cubic yttrium sesquioxide, nearest-neighbor Ca_Y–Zr_Y pair, charge -1, spin 1/2, on the Y site with 6 O at a mean 2.28 Å and the Y site with 6 O at a mean 2.28 Å, about C1 symmetry, nucleus: Y with 6 O at 2.24 to 2.39 Å, 3.8 Å from the atom with the most spin
functional: r2SCAN on HSE06 geometries
remark: hardly checked against measurements for such a metal; the orbital term is left out, and may be large; the isotropic part lacks core polarization
isotropic ⁸⁹Y hyperfine coupling a: -12.4 MHz
axial ⁸⁹Y hyperfine coupling b (A∥ = a + 2b): -2.51 MHz